Calculated properties

- Hf(NMe2)4 adsorbed on TiN(111), with a full layer of F in the places of the next N, coverage 1.08 per nm², intact: r²SCAN+rVV10 (remark: an idealized termination) minimum non-bonding separation of adsorbate H from surface Ti 3.30 Å, largest Hf-N bond length change, adsorbed minus free molecule 0.013 Å